First-principles data

At the PBEsol+D3(BJ) level, a (110)-oriented Cu₂GeSe₃ surface (No. 36) (film 11.7 angstroms in thickness) (remark: doubtful: it includes the strain energy of another functional's geometry) shows a surface energy of 0.67 J/m². According to DFT-r2SCAN, a (010)-oriented Nb₃B₄ surface (No. 71) (film 6.6 angstroms in thickness) has a surface energy of 3.83 J/m². At the GW (G0W0 from r2SCAN) level, AgNCO (No. 11) shows a theoretical widest gap near the Fermi level of 3.862 eV and a theoretical gap between filled and empty levels of 3.862 eV. According to DFT-HSE06, a (100)-oriented In₂AgAsSe₂ surface (No. 119) (film 8.5 angstroms in thickness) has an electron affinity of 4.51 eV. At the HSE03 level, a (112̄0)-oriented SnPdAuAg surface (No. 156) (film 9.2 angstroms in thickness) (remark: doubtful: it includes the strain energy of another functional's geometry) shows a surface energy of 0.64 J/m². According to HISS+SOC, Ge5S2Se2Te (Cm) has a theoretical smallest direct gap of 0.533 eV and a hole mass (harmonic mean over directions) of 0.087 m_e. At the SOGGA11 level, ordered Pb₂BiI₀.₇₅Br₀.₂₅ (No. 166) (remark: doubtful: it includes the strain energy of another functional's geometry) shows an energy of formation of -0.09 eV per atom. At the DFT-PBEsol level, Au₆PdMg₂ (No. 12) shows a bulk modulus of 141 GPa. According to r2SCAN+rVV10, a (100)-oriented GaPt₃Fe surface (No. 15) (film 4.4 angstroms in thickness) has a surface energy of 1.80 J/m². According to optPBE-vdW, Sn₂Sb₂STe₄ (No. 164) has a theoretical widest gap near the Fermi level of 0.219 eV and a theoretical gap between filled and empty levels of 0.219 eV. According to PET-OMAD-S (machine-learned potential), a (010)-oriented ordered Cd₀.₆Zn₀.₄Te surface (No. 8) (film 6.7 angstroms in thickness) has a surface energy of 0.29 J/m². At the DFT (LDA) level, a (101)-oriented CaRbCl₃ surface (No. 127) (film 4.4 angstroms in thickness) shows an electron affinity of 1.93 eV.